First-principles data

Q: What does HISS give for a Si vacancy near the interface of SiO2 on Si(001) under 1.5% biaxial tension (7.6 Å into the Si from interface 1, at a site bonded to 4 Si) (remark: one site in one model; the same calculation in HSE06 missed its lab check)?
A: The transition level above valence band of Si (+1/0) is 0.38 eV and the transition level above valence band of Si (0/-1) is 0.72 eV.